First-principles data

| Formula | Symmetry | System | Theory | Remark | Result | experimental value |
|---|---|---|---|---|---|---|
| Zr$_3$HfC$_4$ | Pm$\bar{3}$m | - | AM05 | - | mean atomic volume 12.6 Å^3/atom | - |
| In$_2$NSb | P3m1 | - | PBE | doubtful | average Fermi velocity 4.525 10⁵ m/s | - |
| Al$_2$CoRu | I4/mmm | uniaxial strain ε = +2% along [100] | PBEsol | - | c lattice constant 11.61 Å; density ρ 7.152 g/cm^3; mean nearest-neighbour (NN) spacing 2.506 Å; shortest Co–neighbor distance in the first coordination shell 2.503 Å; largest Co–ligand distance in the first coordination shell 2.557 Å; mean lateral strain ε$_{lat}$ -0.465 % | - |
| rutile GeO$_2$ | - | - | rigid-ion Morse (force field) | - | stiffness matrix element C44 168.9 GPa; Poisson's ratio ν$_H$ in the Hill approximation 0.256; longitudinal sound speed in the polycrystalline material 9.014 km/s; transverse elastic wave velocity in the polycrystal 5.164 km/s; Debye temperature (elastic) 809.1 K | C44 161.5 GPa (rutile structure, 298 K), Poisson's ratio 0.26 (tetragonal, isotropic average), longitudinal speed of sound 8.56 km/s (rutile, 293 K, Hill average of single-crystal elastic constants, ultrasonic pulse), transverse speed of sound 4.9 km/s (rutile, 298 K), Debye temperature 870 K (tetragonal) |
| NaHZnSiO$_4$ | P2$_1$2$_1$2$_1$ | +1.5% biaxial strain parallel to (100) | PET-OMAD-S (machine-learned potential) | - | E(ε) − E(0) 2.304 meV atom⁻¹; avg. in-plane stress (+ = tension) 2.075 GPa | - |
| CrWO$_6$ | P2$_1$/m | - | rev-vdW-DF2 | - | hole effective mass (harmonic mean over directions) 1.724 m₀ | - |
| SnSeTe | - | atomically thin sheet, both in-plane lattice constants changed by +1.2% | PW91 | doubtful | workfunction 5.21 eV | - |
| ZrHfBa$_2$O$_6$ | P4/mmm | uniaxial strain ε = +0.75% along [001] | PBEsol | - | unit-cell edge length a 4.166 Å; c lattice constant 8.409 Å; density ρ 7.286 g/cm^3; mean nearest-neighbour (NN) spacing 2.256 Å; shortest Hf–neighbor distance in the first coordination shell 2.083 Å; largest Hf–ligand distance in the first coordination shell 2.087 Å | - |
| TaTi | Cmmm | uniaxial strain ε = +1.2% along [100] | EAM (force field) | - | mean atomic volume 17.9 Å^3/atom | - |
| SiGe | Pmna | +4.5% shear strain between [100] and [010] | PBE | - | mean nearest-neighbour (NN) spacing 2.404 Å; shortest Ge–neighbor distance in the first coordination shell 2.433 Å; largest Ge–ligand distance in the first coordination shell 2.484 Å | - |
| GaInN$_2$ | R3m | - | PBEsol | - | mean atomic volume 13.4 Å^3/atom | - |
| Cr$_4$KF$_{13}$ | I$\bar{4}$ | - | PBE+U | - | E$_{form}$ -2.84 eV/atom | - |